Calculations on Hg2Sb2Te5 (P3m1, #156) (ordered, space group P3m1, 43% unlike pairs) with LDA (remark: doubtful: it includes the strain energy of another functional's geometry) yield an E_rel (reference: P-3m1 ordering, 29% unlike pairs) of 25.29 meV atom⁻¹.

With LDA, we obtain for Sc2Ge2Te5 (P3m1) (P3m1 order with 14% unlike pairs) (remark: doubtful: it includes the strain energy of another functional's geometry) an E_rel (reference: P-3m1 ordering, 29% unlike pairs) of 16.38 meV atom⁻¹.

Calculations on Pb2Sc2Se5 (P3m1, #156) (ordered, space group P3m1, 43% unlike pairs) with GGA-PBE (remark: doubtful: it includes the strain energy of another functional's geometry) yield an E_rel (reference: P-3m1 ordering, 29% unlike pairs) of 29.78 meV atom⁻¹.

Calculations on Ge2V2Te5 (P3m1, #156) with PET-OMat-S (machine-learned potential) (remark: doubtful: it includes the strain energy of another functional's geometry) yield an E_rel (reference: P-3m1 ordering, 29% unlike pairs) of -16.41 meV atom⁻¹.

Calculations on Y2Ge2Te5 (P3m1, #156) (ordered, space group P3m1, 43% unlike pairs) with r2SCAN+rVV10 (remark: doubtful: it includes the strain energy of another functional's geometry) yield an E_rel (reference: P-3m1 ordering, 29% unlike pairs) of 18.52 meV atom⁻¹.

With MACE-MPA-0 (machine-learned potential), we obtain for Ge2As2Te5 (P3m1) (P3m1 order with 14% unlike pairs) (remark: doubtful: it includes the strain energy of another functional's geometry) an E_rel (reference: P-3m1 ordering, 29% unlike pairs) of 5.419 meV atom⁻¹.

Calculations on Ge2Au2Te5 (P-3m1, #164) (ordered, space group P-3m1, 0% unlike pairs) with vdW-DF-cx (remark: doubtful: it includes the strain energy of another functional's geometry) yield an E_rel (reference: P-3m1 ordering, 29% unlike pairs) of 1.004 meV atom⁻¹.